DFT results

With r²SCAN ΔSCF, we obtain for an O atom (neighbours In at 2.15 Å (which has 6 O), In at 2.18 Å (5 O), In at 2.21 Å (5 O), In at 2.26 Å (5 O), Zn at 2.47 Å (4 O); 2.55 Å from the defect) at interstitial H (charge -1; as H on metal; nearest metals Zn at 1.7 Å, In at 1.9 Å, Zn at 2.9 Å, In at 2.9 Å and In at 3.4 Å) in a-InGaZnO4 (low density, 5.53 g/cc) (remark: not checked against measurements; a learned potential made the glass; usually not the lowest form at this charge; without the cell's charged background, about 0.2 eV higher per unit of positive charge) an O 1s core-level shift (CLS) from the mean O binding energy in the pristine film of -1.10 eV.